Calculated properties

## intermetallic MnCoIn (F-43m, cubic)
PBEsol results
total magnetic moment per atom: 1.47 μB/atom